{"compound": "lateral Cl diffusion within the coincidence-lattice interface of Ir(111) on N-terminated TiN(111)", "system": "matched at 16:13 surface cells, rotated by 13.9°, TiN strained by 0.8% and 0.8%", "method": "RPBE", "remark": "the same calculation in r2SCAN missed its lab check; an idealized interface", "migration energy of the substitutional chlorine–iridium vacancy complex along [1̄01] [eV]": 2.72, "migration energy of the substitutional chlorine–iridium vacancy complex along [12̄1] [eV]": 2.72, "migration energy of the Cl interstitial or interstitialcy along [1̄01] [eV]": 1.49, "migration energy of the Cl interstitial or interstitialcy along [12̄1] [eV]": 1.49}